DFT results

silver indium gallium selenide Ag3InGa2Se6 (I-4, tetragonal) by r2SCAN+rVV10 => net magnetization 0.0 Bohr magnetons per atom
lithium copper manganese telluride LiCu2Mn6Te9 (Imm2, orthorhombic) by DFT-r2SCAN => bulk modulus 41 GPa
yttrium molybdenum oxide Y2Mo3O12 (P-1, triclinic) by DFT-r2SCAN => theoretical Eg^dir 3.50 eV
(0001) P2S6Sn2 surface (R-3, rhombohedral) by r2SCAN+rVV10 => γ_surf 0.1 J m-2
(10-11) GeLaO6Sb surface (P312, trigonal) by DFT-r2SCAN => γ_surf 1.1 J m-2
SiI2 (P-3m1) by r2SCAN+rVV10 => bulk modulus 19 GPa
AgCs4O4P (P2_1/c, monoclinic) by DFT-r2SCAN => average volume per atom 26 Å3/atom
copper indium aluminum oxide Cu3In2AlO6 (C2/m, monoclinic) by DFT-r2SCAN => electronic contribution to the dielectric constant 5.06, lowest optical phonon frequency at Γ 59 cm⁻¹, highest zone-centre phonon wavenumber with the longitudinal-optical (LO) correction 747 cm⁻¹, mean wavenumber of the polar vibrational modes 375 cm⁻¹